SrS2H2 (space group P-3m1, No. 164); r2SCAN+rVV10; electron mass (in the ab plane): 0.61 m_e; electron mass (along c): 0.66 m_e
TiMnMg14O16 (space group Pmmm, No. 47); r2SCAN+U; electron mass (along c): 0.37 m_e; electron mass (along b): 0.37 m_e; electron mass (along a): 0.38 m_e
RbBrF2 (space group R-3m, No. 166); r²SCAN; electron mass (in the ab plane): 1.7 m_e; electron mass (along c): 0.79 m_e
NaPuO5P (space group C2/c, No. 15); r²SCAN; electron mass (along c): 1.7 m_e
LiTiBr4 (space group P2/m); r2SCAN+U+rVV10; electron mass (at 3° from a): 5.3 m_e; electron mass (at 3° from the normal to the ab plane): 23 m_e; electron mass (along b): 32 m_e
monoclinic RbH2PO4 (space group P2_1/m, No. 11); r²SCAN; electron mass (at 9° from c): 0.51 m_e; electron mass (across that direction): 0.50 m_e
BaB5O7F3 (space group Cmc2_1, No. 36); r²SCAN; electron mass (along b): 0.57 m_e; electron mass (along c): 0.68 m_e; electron mass (along a): 0.72 m_e
Pr3(BO3)2Cl3 (space group P63/m); r²SCAN; electron mass (in the ab plane): 9.0 m_e; electron mass (along c): 2.8 m_e
ReMg2KN4 (space group Pmn2_1, No. 31); r²SCAN; electron mass (along c): 1.5 m_e; electron mass (along a): 2.0 m_e; electron mass (along b): 3.0 m_e
U2AgNa2Se6 (space group C2/m, No. 12); r2SCAN+rVV10; electron mass (along b): 1.4 m_e; electron mass (along a): 3.4 m_e
HgCs4As2 (space group R-3m, No. 166); r2SCAN+rVV10; electron mass (in the ab plane): 0.32 m_e; electron mass (along c): 0.29 m_e
Cs2Pb(OH)6 (space group R-3); r²SCAN; electron mass (in the ab plane): 0.62 m_e; electron mass (along c): 0.51 m_e
NpSe2Cl2 (space group C2/m, No. 12); r2SCAN+rVV10; electron mass (along [101]): 1.3 m_e; electron mass (along b): 12 m_e; electron mass (at 2° from [10−1]): 38 m_e
RbCo2ScBr8 (space group C2/m); r2SCAN+U+rVV10; electron mass (along b): 7.5 m_e; electron mass (at 2° from a): 12 m_e
CaTl2Br4 (space group Pbam, No. 55); r2SCAN+rVV10; electron mass (along c): 0.33 m_e; electron mass (along a): 0.82 m_e; electron mass (along b): 2.6 m_e
ordered AgGaSe0.5S1.5 (space group C2, No. 5); r²SCAN; electron mass (at 23° from the normal to the bc plane): 0.16 m_e; electron mass (along b): 0.17 m_e; electron mass (at 23° from c): 0.18 m_e